Formula	Symmetry	Theory	Energy of the next same-spin conduction band above the lowest conduction band [eV]	Hole eff. mass [m_e]	mdh* [m_e]	Valence band effective density of states Nv at 300 K [cm^-3]	E(VB) − E(VB−1) in the spin channel of the valence-band maximum [eV]
OsRb2F6	I4/mmm, #139	DFT (r2SCAN)	0.00	18	12	1.1e+21	0.62